GaP (gallium phosphide) [No. 166] by PBE (remark: doubtful: it includes the strain energy of another functional's geometry) => relative energy vs. the sphalerite-type polymorph 121.3 meV/atom